Calculated properties

Task: estimate the LDA result for monoclinic ordered Sb2SeS0.5Te1.5 (C2/m) (remark: doubtful: it includes the strain energy of another functional's geometry).
Answer: enthalpy of formation -0.18 eV/atom

Task: estimate the revPBE result for TiO2-II (100) (Pbcn) (9.2 Å film).
Answer: CBM depth below vacuum 5.21 eV
As measured, TiO2 (phase not stated) has an electron affinity of 3.9 eV.

Task: estimate the GGA-PBEsol result for v_O^{0} (site 1 of 4) in orthorhombic ordered Sn0.75Ge0.25O2 (Pmmm) (24-atom cell).
Answer: mean radial shift ⟨Δr⟩ of the defect's first neighbours (negative if inward) -0.048 angstrom and max. displacement of host atoms 0.142 angstrom

Q: What does LDA give for the (100) surface of Sc3Ga2N5 (C2/m) (3.5 Å film)?
A: The theoretical minimum vertical band gap is 0.334 eV.

Task: estimate the GGA-PBEsol result for As_S in a sheet of MoS2 (1 in 24).
Answer: E_vac − E_F 5.89 eV

Q: What does GFN1-xTB (tight binding) give for trigonal ordered GaP0.5As0.5 (P3m1)?
A: The mean atomic volume is 23.2 Å^3/atom.

Q: What does MACE-MPA-0+D3(BJ) (machine-learned potential) give for tetragonal HgBrI (P-4m2)?
A: The bulk modulus B is 12 GPa.

Task: estimate the AM05 result for an isolated sheet of monoclinic ordered W0.5Mo0.5Te2 (Cm) (3 layers) (remark: doubtful).
Answer: VBM depth below vacuum 4.72 eV